DFT results

According to PW91, Ca incorporated on the Y sublattice (Ca_Y) in a sheet of YInSSe2 (25% Ca doping) (remark: doubtful) has an electron work function of 7.3 eV.